Computed values

Calculations on a slab model of the (110) surface of ZnMgSr2 (thickness: approx. 14 Å, indexing: ordered cell) with r2SCAN yield a calculated electronic band gap of 0.00 eV.
Calculations on the (10-11) surface of BaFe2H6 (P6/mmm) (12.3 Å film) with r2SCAN yield a DOS near EF (about ±0.2 eV) of 0.133 states/eV per atom, an electron spin polarization in an energy window around EF of -33.65 % and a largest atomic spin magnetic moment of 2.686 Bohr magnetons.
Calculations on the (101) surface of CaZr4Zn5 (P4/mmm) (13.2 Å film) with r2SCAN yield a DOS near EF (about ±0.2 eV) of 0.727 states/eV per atom.
With PBEsol+DMFT, we obtain for Ni2Pd2Pt6CoMn (Pm) a maximum dynamically screened moment of a d shell in the paramagnetic state of 3.806 Bohr magnetons and a largest unscreened (instantaneous) d-shell local moment of 3.931 Bohr magnetons.
Calculations on the HfBa2S2Se2 (100) surface (I4/mmm) (t_film = 12.3 Å) with HSE06 yield a calculated electronic band gap of 1.50 eV.
With BLYP, we obtain for the GaCo4Se8 (001) surface (F-43m) (t_film = 15.0 Å) a work function φ of 4.88 eV.
With optB88-vdW, we obtain for a neutral Rb vacancy in Rb2IrF6 (Fm-3m) (36-atom cell) (remark: doubtful: the smearing may have much effect on the result) a net spin magnetic moment per cell of 4.878 Bohr magnetons and a largest atomic spin magnetic moment of 0.777 Bohr magnetons.
Calculations on the Zn4Rh2Mg3 (100) surface (C2/m) (t_film = 16.6 Å) with BLYP yield a calculated electronic band gap of 0.00 eV.
Calculations on a neutral H interstitial in MgZn2WO6 (R3) (40-atom cell) with r2SCAN (remark: doubtful) yield a net spin magnetic moment per cell of 1 Bohr magnetons and a largest atomic spin magnetic moment of 0.425 Bohr magnetons.
With HISS, we obtain for Ba3SiI2 (Fddd) a calculated electronic band gap of 0.70 eV.
With HSE12s, we obtain for the Zr2N2O (010) surface (C2/m) (t_film = 8.5 Å) a calculated direct band gap of 2.577 eV.
Calculations on the SrB2C2 (100) surface (P4/mbm) (t_film = 10.8 Å) with HSE06 (remark: doubtful: it includes the strain energy of another functional's geometry) yield a specific surface energy of 1.94 J/m^2.
Calculations on the Nb(Si) defect in post-perovskite magnesium metasilicate (sublattice concentration 1/12) with HSE06 yield a lattice parameter along the a axis of 2.719 Å, a lattice parameter b of 9.134 Å, a cell parameter along the c axis of 6.719 Å, an average distance from the impurity site to the 6 nearest atoms of 2.004 Å and a volume change per atom of 3.126 %.
With r2SCAN, we obtain for a neutral Ru-on-Co antisite (next to 8 Al, 3 Co and 3 Ni) in RuCo2Ni3Al6 (Pmm2) (24-atom cell) (remark: doubtful) a net spin magnetic moment per cell of 1.175 Bohr magnetons and a largest atomic spin magnetic moment of 0.683 Bohr magnetons.
With r2SCAN, we obtain for AlRh2Ta (P4/mmm) a formation energy per atom of -0.86 eV/atom.
With HSE06, we obtain for the Al2Cu2Ca (100) surface (P4/nmm) (t_film = 8.3 Å) (remark: doubtful: it includes the strain energy of another functional's geometry) a specific surface energy of 1.03 J/m^2.